Computed values

Q: What does PBEsol give for cubic CoV2 in Fm-3m, No. 225?
A: The lowest q = 0 optical phonon frequency ν_opt (minus sign if imaginary) is 223.7 cm-1.

Task: estimate the PBEsol result for tetragonal Al2CoNi in P4/mmm, No. 123 ((001) biaxial strain, ε = +2%).
Answer: mean atomic volume 11.6 Å³/atom

Q: What does MEAM (force field) give for cubic CoFeMn2 in F-43m, No. 216 ((111) biaxial strain, ε = +2%)?
A: The E_strained − E_unstrained is 9.571 meV atom⁻¹ and the average of the two in-plane principal stresses (tension taken as positive) is 6.336 GPa.

Task: estimate the HSE06@PBE result for monoclinic Ga5InN6 in Cm, No. 8 ((001) biaxial strain, ε = -1%).
Answer: calculated minimum vertical band gap 2.265 eV